Simulation summary

According to rigid-ion Morse (force field), tetragonal ordered Ca2TiSi0.5Ge0.5O6 (I4/mmm) has a K0 of 197 GPa.

According to PET-OMAD-S (machine-learned potential), trigonal Zn3CdMg2S3Se3 (P31m) has a K0 of 58 GPa.

At the PET-OMat-S (machine-learned potential) level, YAlGaN3 (Cc) shows a K0 of 154 GPa.

At the MACE-MPA-0 (machine-learned potential) level, W3TiSi2C6 (P31m) shows a K0 of 161 GPa.

At the DFT-PBE level, tetragonal ordered AlSb0.5As0.25P0.25 (P-42m) shows a K0 of 60 GPa.

According to SevenNet-l3i5 (machine-learned potential), tetragonal ordered Mg0.4Zn0.6O (I-4m2) has a K0 of 125 GPa.

At the PET-OMat-S+D3(BJ) (machine-learned potential) level, trigonal ordered In0.5Ga0.5Sb (P3m1) shows a K0 of 43 GPa.

According to DFT-PBEsol, monoclinic ordered Ta0.5Nb0.5As0.5P0.5 (Pc) has a K0 of 198 GPa.

At the PET-OMat-S (machine-learned potential) level, orthorhombic NbZrHfN3 (Imm2) shows a K0 of 258 GPa.

According to PET-MAD-S 1.6 (machine-learned potential), orthorhombic ordered Ba0.5Sr0.5Si6 (Amm2) has a K0 of 71 GPa.

According to SevenNet-l3i5 (machine-learned potential), monoclinic RuFe (C2/m) has a K0 of 274 GPa.

At the DFT (LDA) level, cubic Ti4C3N (Pm-3m) shows a K0 of 301 GPa.

At the PET-OMat-S (machine-learned potential) level, CaPbTe2 (R-3m) shows a K0 of 37 GPa.

At the GFN1-xTB (tight binding) level, orthorhombic B3P2N (Cmc2_1) shows a K0 of 214 GPa.

At the SevenNet-l3i5 (machine-learned potential) level, orthorhombic ordered Ba0.5Sr0.5FCl (Imma) shows a K0 of 40 GPa.

According to DFT-PBEsol, hexagonal InMo3Te3 (P6_3/m) has a K0 of 43 GPa.

At the DFT-PBE level, orthorhombic Ti6CN5 (Cmmm) shows a K0 of 274 GPa.

At the PET-OMat-S (machine-learned potential) level, RuPtPd4Bi6 (R-3) shows a K0 of 90 GPa.

According to rev-vdW-DF2, monoclinic In2CuLiF8 (C2/m) has a K0 of 50 GPa.

At the DFT-PBEsol level, trigonal AlGaInN3 (P3m1) shows a K0 of 169 GPa.

At the MACE-MPA-0 (machine-learned potential) level, rhombohedral ordered In0.5Ga0.25Al0.25Sb (R3m) shows a K0 of 44 GPa.

According to PET-MAD-S 1.6 (machine-learned potential), Pt2GeSi (P21/m) has a K0 of 151 GPa.

At the DFT-PBE level, orthorhombic ordered MnGa0.5Al0.5 (Pmmm) shows a K0 of 131 GPa.

At the PET-OMat-S (machine-learned potential) level, monoclinic ordered PbS0.5Se0.25Te0.25 (C2/m) shows a K0 of 47 GPa.